Computed values

Calculations on Sr<sub>2</sub>LaN<sub>2</sub>Cl in #164 with r2SCAN yield a formation energy of -1.62 eV per atom. With r2SCAN+rVV10, we obtain for H2O in Cmc21 a formation energy of -1.06 eV per atom. In the lab, H2O (ice I (hexagonal), P63/mmc) shows a formation enthalpy of -292.72 kJ/mol (273 K). With r2SCAN+rVV10, we obtain for Rb<sub>2</sub>Mo<sub>2</sub>O<sub>7</sub> in #40 a formation energy of -2.26 eV per atom. Calculations on RbPbF3 in R3c with r2SCAN+rVV10 yield a formation energy of -2.71 eV per atom. Calculations on Bi<sub>3</sub>O<sub>2</sub>S<sub>2</sub>Cl in #107 with r2SCAN+rVV10 yield a formation energy of -1.06 eV per atom. With r2SCAN+rVV10, we obtain for PaSb2 in P4/nmm a formation energy of -0.63 eV per atom. Calculations on Ba<sub>3</sub>AgCuO<sub>5</sub> in #15 with r2SCAN yield a formation energy of -1.97 eV per atom. With r2SCAN, we obtain for ordered Na<sub>0.5</sub>Li<sub>0.5</sub>Au<sub>2</sub> in #216 a formation energy of -0.36 eV per atom. Calculations on CsIO<sub>3</sub> in #221 with r2SCAN+rVV10 yield a formation energy of -0.72 eV per atom. When CsIO3 (phase not stated) is measured, the formation enthalpy is -526.3 kJ/mol, or -1.091 eV/atom (298 K). With r2SCAN, we obtain for OsBeSi in #129 a formation energy of -0.34 eV per atom. Calculations on Na<sub>4</sub>IrGe in #97 with r2SCAN yield a formation energy of -0.07 eV per atom. With r2SCAN+rVV10, we obtain for K<sub>2</sub>TiO<sub>2</sub>F<sub>2</sub> in #11 a formation energy of -3.14 eV per atom.